{"formula": "indium zinc oxide (amorphous, 1 In per 1 Zn)", "case": "O atom (bonded to 3 In and 1 Zn; 3.78 Å from the defect) at interstitial H (charge -1; as a hydroxyl; nearest metals Zn at 2.4 Å, Zn at 2.5 Å, In at 2.5 Å, In at 2.6 Å and In at 2.7 Å)", "xc": "r2SCAN", "remark": "not checked against measurements; a learned potential made the glass; it may ionize in a larger cell; metals trap two of the electrons, and in HSE06 such forms are almost never as stable as charge +1; includes a lasting rearrangement of the glass; without the cell's charged background, about 0.2 eV higher per unit of positive charge; with the core hole its sign may differ", "initial-state contribution to the O 1s binding energy shift from the average over O atoms in the defect-free film [eV]": -0.09, "ΔEB(O 1s, initial state) with respect to the same site in the defect-free cell [eV]": -0.01}
{"formula": "Ge(GeH3)2(SiH3)-H + OH⁻ (aqueous Ge-H cleavage, SiGe cluster model)", "case": "3 more waters included explicitly, 1 mol dm⁻³ etchant, proceeds directly with no adduct", "xc": "ωB97M-V/SMD//B3LYP-D4", "remark": "this method missed its lab check", "electronic energy change on forming the reactant complex from the isolated reactants [kJ/mol]": -24.1, "electronic energy ΔE of the intermediate (scissile bond broken, incoming group attached to the center) with respect to the free reactants [kJ/mol]": 59.4, "relative electronic energy of TS2 (H transfer, separated reactants as zero) [kJ/mol]": 70.9, "relative electronic energy of the product complex (separated reactants set to zero) [kJ/mol]": -8.3}
{"formula": "Ru", "case": "vacancy-mediated tantalum diffusion on the ruthenium sublattice, path: the lowest for long-range travel", "xc": "RPBE", "remark": "a rival form or path lies close; the same calculation in PBEsol missed its lab check", "migration volume ΔVm = ∂Em/∂P [Å^3]": 3.1, "strain derivative of the migration barrier for biaxial strain in the (001) plane (tensile positive) [meV/%]": -72, "min. dE_m/dε over orientations (uniaxial stress ∥ [100], tensile ε > 0) [meV/%]": -61, "largest (most positive) strain coefficient of the migration energy among orientations, under uniaxial tension along [100] [meV/%]": 27}
{"formula": "an adlayer of CH3O on Si-terminated CoSi2(111)", "case": "1.12 nm² cell", "xc": "RPBE//rev-vdW-DF2", "remark": "not checked against measurements", "coverage-dependent average formation energy per adsorbate, θ = 0.9 nm⁻², relative to CH4, H2O and H2 in the gas phase [eV]": 0.92}
{"formula": "gas-phase dissociative electron attachment e⁻ + SiMe(OEt)3 → Si(OEt)3⁻ + CH3", "xc": "ωB97M-V//ωB97X-D3(BJ)", "remark": "not checked against measurements", "Eth (thermochemical, 0 K) [eV]": 2.65}
{"formula": "initially bare β-Si3N4(10-10), after adsorbing 1.5 Cl per nm²", "case": "1.32 nm² cell", "xc": "r²SCAN+rVV10", "remark": "a rebuilt layer, which a real surface needn't reach; from a provisional projection", "arithmetic mean of the Cl-Si ICOHP over added Cl atoms bonded to 1 Si [eV]": -7.94, "mean BO(Cl–Si) by ICOBI, added Cl bonded to 1 Si": 0.90}
{"formula": "*SiHCl → *SiCl + *H on t-WSi2(112) (tetragonal phase, Si-terminated)", "xc": "rev-vdW-DF2", "remark": "not checked against measurements", "reaction energy E_rxn, non-interacting separate adsorbates [eV]": -0.16}
{"formula": "t-phase Hf0.5Zr0.5O2 (P42/nmc) doped with 6.25% V (cation-site basis) and 3.12% N (anion-site basis)", "case": "no applied stress, one SQS realization with cell contents Hf15Zr15V2O62N2", "xc": "HSE06", "remark": "the same calculation in r2SCAN+rVV10 missed its lab check; the tetragonal cell is distorted, and is tetragonal only on average; the cell is held, and may deform if free", "one third of the trace of the static dielectric tensor at fixed strain": 47.7, "lowest principal static κ at fixed strain": 20.0, "intermediate principal clamped static permittivity ε^S": 54.6, "maximum principal value of the clamped static dielectric tensor (constant strain)": 68.6}
{"formula": "bilayer of a-HfO2 on top of a-Al2O3", "case": "O atom (bonded to 3 Hf at 2.03 to 2.12 Å; 2.8 Å from the defect's centre; 5.8 Å into the amorphous HfO2 from the interface) at interstitial H (charge -1; 4.2 Å into the amorphous HfO2 from the interface) in a stack", "xc": "HSE06 ΔSCF", "remark": "atoms' shifts narrowly missed their lab check; one small model of the interface; includes a wider rearrangement of the stack", "change in the same atom's O 1s binding energy on introducing the defect [eV]": -0.12}
{"formula": "wurtzite GaN with Zn on 4.17% of the cation sites and Hf on 4.17% of the cation sites", "case": "stress-free, one quasi-random Ga44Zn2Hf2N48 cell", "xc": "LDA", "remark": "not checked against measurements", "unit-cell edge length a [Å]": 3.171, "c-axis lattice parameter [Å]": 5.153}
{"formula": "Mg ad-cluster of 4 atoms on Si(111) with full H termination, one H to each top Si atom", "case": "most favorable adsorption geometry found, cluster unreacted with the surface", "xc": "r²SCAN+rVV10", "remark": "this method missed its lab check; a larger cell may hold a lower, longer shape; rests on an intact structure that is metastable against reacting with the surface", "average adatom–adatom binding energy per atom of the cluster, isolated-adatom reference (positive = attractive) [eV]": 0.41, "energy cost of splitting off one atom as an isolated adatom [eV]": 0.80, "formation energy per atom with respect to bulk metal [eV]": 1.30, "Eb = (E_slab + n E_atom − E_cluster/slab)/n [eV]": 0.52, "energy to split into supported clusters of 2 and 2 atoms [eV]": 1.23}
{"formula": "H_O in a-InGaO (In:Ga = 2:1)", "case": "site mean", "xc": "HSE06 (relaxed in HSE06)", "remark": "a learned potential made the glass; not checked against measurements; in r2SCAN it would probably ionise first at some sites", "smallest activation energy for an elementary H jump between metal cations, charge state +1 [eV]": 1.72, "easiest single-hop barrier for conversion of metal-bound hydrogen to hydroxyl, charge state +1 [eV]": 1.27}
{"formula": "N-doped antipolar Pbca HfO2 (6.25% of anion sites) with charge-compensating vacancies on 3.12% of the O sites", "case": "Hf32O58N4 cell at its equilibrium lattice parameters", "xc": "r²SCAN+rVV10", "average AIM (Bader) charge of Hf [e]": 2.70, "average AIM (Bader) charge of N [e]": -1.78, "average AIM (Bader) charge of O [e]": -1.37}
{"formula": "intermetallic LaNi", "sg": "Cmcm", "case": "relaxed using the r2SCAN functional, a the shortest axis and b the longest", "xc": "HSE06 + Boltzmann transport with a constant mean free path", "remark": "not checked against measurements", "transverse Lorentz-force magnetoresistance Δρ/ρ (mean over three axes, B × MFP = 100 T nm) [%]": 1.2, "transverse Lorentz-force magnetoresistance Δρ/ρ (mean over three axes, B × MFP = 1000 T nm) [%]": 28, "longitudinal orbital MR (three-axis average, field × mean free path = 100 T nm) [%]": 0.75, "longitudinal orbital MR (three-axis average, field × mean free path = 1000 T nm) [%]": 18}
{"formula": "polar o-phase (Pca21) Hf0.5Zr0.5O2 (100) film with 6 layers of metal ions and vacuum on both sides", "case": "polar axis c, Hf and Zr in alternate planes, 1×2 cell, bare, doped with 1 La for Hf and 1 interstitial H per 51 Å² cell, dopants in the second cation layer at the face with the lower vacuum level before doping", "xc": "one-shot HSE06 on r²SCAN+rVV10 orbitals and geometries", "remark": "not checked against measurements; includes a move of the H to the surface; the k-mesh can miss a band edge", "ionisation energy (face with the higher vacuum level before doping) [eV]": 8.36, "ionisation energy (face with the lower vacuum level before doping) [eV]": 7.43, "electron affinity (face with the higher vacuum level before doping) [eV]": 3.24, "electron affinity (face with the lower vacuum level before doping) [eV]": 2.31, "theoretical Eg (counting any surface states) [eV]": 5.11}
{"formula": "indium gallium oxide (amorphous, 1 In per 1 Ga)", "case": "O atom (bonded to 1 In and 2 Ga at 1.84 to 2.43 Å), undefected host, quenched structure no. 4", "xc": "HSE06 on r²SCAN geometries", "remark": "such values missed their lab check; a learned potential made the glass", "oxygen-17 quadrupolar coupling C_Q [MHz]": 5.39}
{"formula": "SiOBr⁻ formation by electron attachment to gas-phase SiOClBr with loss of a neutral chlorine atom", "xc": "B2GP-PLYP-D3(BJ)//ωB97X-D3(BJ)", "remark": "not checked against measurements", "Eth (thermochemical, 0 K) [eV]": 0.99}
{"formula": "Ru/o-Hf0.5Zr0.5O2/Ru stack in short circuit ((111)-oriented Pca2_1 film, (0001)-oriented metal)", "case": "6 cation planes thick, ordered alloy, hcp Ru strained to fit the film, abrupt single-domain model, polarization counted from cubic fluorite, with 1/2 O removed for each outermost cation at its top interface, polarized toward the top interface", "xc": "PBEsol on r²SCAN+rVV10 geometries", "remark": "not checked against measurements", "change in electron barrier height at the top interface relative to the stoichiometric interface [eV]": -0.40}
{"formula": "clean Cu(111)", "case": "bis(cyclopentadienyl)ruthenium adsorbed on a full inhibitor layer of aniline (bound by aniline → C6H6N* + ½ H2; 5.4 per nm²), 1.48 nm² supercell", "xc": "r²SCAN+rVV10", "minimum distance between hydrogen atoms of the molecule and hydrogen atoms of the inhibitors [Å]": 2.12, "vertical position of the precursor's Ru atom relative to the topmost non-hydrogen atom of the unperturbed layer, positive above [Å]": 3.8, "Bader charge of the adsorbate [e]": 0.00}
{"formula": "SiHCl2* -> SiHCl* + Cl* on δ-Ni2Si(100) with Ni termination, in the b < a < c setting", "xc": "RPBE//rev-vdW-DF2", "activation energy (Ea) relative to the adsorbed reactant state [eV]": 0.22}
{"formula": "elementary step cyclo[CH2CH2CH2CH2CH2CH]_ads → cyclo[CH2CH2CH2CH2CHCH]_ads + H_ads at the Si-terminated Mo3Si(110) surface", "xc": "rev-vdW-DF2", "remark": "not checked against measurements", "reaction energy E_rxn, non-interacting separate adsorbates [eV]": 0.93}
{"formula": "F-43m SiGe host with bismuth incorporated at 3.7% of the silicon lattice positions (8.7×10²⁰ cm⁻³)", "case": "ordered alloy, periodically repeated neutral dopants, lattice constants fixed at the undoped r2SCAN values, no SOC", "xc": "HSE06 on r²SCAN geometries", "remark": "this method missed its lab check", "theoretical change in the gap between the host-like VBM and CBM on doping [eV]": -0.080}
{"formula": "wurtzite AlN", "sg": "P63mc", "case": "C on Al's site, charge +2, spin 1/2, about Cs symmetry, nucleus: Al with 4 N at 1.87 to 1.90 Å, 1.9 Å from the atom with the most spin", "xc": "HSE06", "²⁷Al nuclear quadrupole coupling constant (NQCC) [MHz]": 5.43, "asymmetry parameter of the electric-field-gradient (EFG) tensor": 0.25, "net unpaired spin inside the atomic Voronoi polyhedron [electrons]": 0.003, "s-orbital spin population in the atom's PAW sphere [electrons]": -0.003, "integrated p spin density inside the atomic PAW sphere [electrons]": -0.005, "Nd↑ − Nd↓ in the atom's PAW sphere [electrons]": 0.004}
{"formula": "4H-SiC", "sg": "P63mc", "case": "P_C–V_Si pair, on the hexagonal site of C and the quasi-cubic site of Si, magnetic moment 1 μB at charge -2 and 0 μB at charge -3, metastable configuration at charge -3", "xc": "HISS", "remark": "the same atoms are lower as another defect; such values missed their lab check", "Franck–Condon energy EFC in final charge state -2, from the ground-state geometry of initial charge state -3 [eV]": 0.41, "SHR in charge state -2, from the geometry of charge state -3": 5.7, "accepting-mode phonon energy ħΩ for charge state -2, along the -2/-3 configuration coordinate [meV]": 65, "Franck–Condon energy EFC in final charge state -3, from the ground-state geometry of initial charge state -2 [eV]": 0.41, "SHR in charge state -3, from the geometry of charge state -2": 5.6, "accepting-mode phonon energy ħΩ for charge state -3, along the -2/-3 configuration coordinate [meV]": 67}
{"formula": "the gas-phase abstraction WH2Cp2 + Cl → WHCp2 + HCl", "xc": "ωB97M-V//ωB97X-D3(BJ)", "remark": "this method missed its lab check on activation energies; the saddle lies below the separated products; strong spin-orbit coupling is left out", "H(TS) − H(separated reactants) at 298 K on the doublet (S = 1/2) surface [kJ/mol]": -130.0}
{"formula": "gaseous SnFCl3", "case": "name: trichlorofluorotin", "xc": "CCSD(T)//ωB97X-D3(BJ)", "remark": "not checked against measurements", "vertical ionization potential [eV]": 12.48, "adiabatic IE [eV]": 11.67, "EA (vertical) [eV]": 1.22, "EA (adiabatic) [eV]": 2.40, "vertical electron detachment energy of the anion [eV]": 3.55}
{"formula": "pair of neutral Co and Tc atoms in vacuum", "case": "sign convention: + for a positive Tc end, state: lowest found", "xc": "scalar-relativistic r²SCAN", "dipole moment at a separation of 0.25 Å [D]": -0.89, "dipole moment at a separation of 0.3 Å [D]": -0.85, "dipole moment at a separation of 0.35 Å [D]": 0.66, "dipole moment at a separation of 0.4 Å [D]": 0.76, "dipole moment at a separation of 0.45 Å [D]": 2.46, "dipole moment at a separation of 0.5 Å [D]": 1.79}
{"formula": "m-HfO2(-111) fluorinated to 18.3 F per nm²", "case": "ligand transfer F* + TiCl4 → Cl* + TiFCl3, which hands Cl to a top Hf atom (originally bonded to 5 F and 3 O), 1.31 nm² surface cell", "xc": "rev-vdW-DF2//r²SCAN+rVV10", "remark": "r2SCAN+rVV10 missed its lab check on barriers; a higher saddle may lie on the way; the ligand ends on another atom; the saddle may be that of another motion; the starting site has a lower form; the surface is metastable, as it has a lower form", "max_(i<j) (Ej − Ei) along the reaction path, including desorption [eV]": 0.43}
{"formula": "wet-etch reaction in which aqueous OH⁻ breaks the Si-Si bond of silicon modeled as a SiF3-Si(SiH3)3 cluster", "case": "associative pathway, 3 additional explicit waters, etchant concentration 1 mol/L", "xc": "PBE0-D3(BJ)/SMD//B3LYP-D4", "remark": "this method missed its lab check", "relative Gibbs energy of the pre-reactive complex (25 °C, separated reactants as zero) [kJ/mol]": 46.6, "free-energy difference at 25 °C (first intermediate, an adduct, minus separated reactants) [kJ/mol]": -67.9, "Gibbs energy change from the separated reactants to transition state 2 (Si–Si bond scission) at 25 °C [kJ/mol]": -30.3, "G(INT2) − G(separated reactants) at 25 °C (bond broken, new group on the center) [kJ/mol]": -45.0, "ΔG(INT3) vs. separated reactants (bond broken, new group on the center, 25 °C) [kJ/mol]": -35.8, "ΔG(isolated reactants → H-transfer TS4) at 25 °C [kJ/mol]": -33.0}
{"formula": "La4C2Cl5", "sg": "Immm", "case": "r²SCAN geometry, a < b < c setting", "xc": "r2SCAN", "remark": "without dispersion, so weakly bound layers or chains may lie too far apart", "ballistic-limit conductance per cross-sectional area, current crossing the (111) plane [×10¹⁵ S/m²]": 0.187}
{"formula": "gas-phase dissociation Mo(NtBu)F → MoF + NtBu", "xc": "r²SCAN-D4//ωB97X-D3(BJ)", "remark": "not checked against measurements", "energy required to break the bond at T = 0 K [eV]": 4.71}
{"formula": "α-quartz SiO2", "sg": "P3221", "case": "Fe on Si's site", "xc": "DD-RSH-CAM", "remark": "less sure for a partly filled d or f shell; the host's gap may be too wide; this method missed its lab check", "trap level Et − Ev (0/+1) [eV]": 2.40, "trap depth Ec − Et (0/+1) [eV]": 8.53, "trap level Et − Ev (−1/0) [eV]": 3.61, "trap depth Ec − Et (−1/0) [eV]": 7.31, "trap level Et − Ev (−2/−1) [eV]": 9.60, "trap depth Ec − Et (−2/−1) [eV]": 1.32}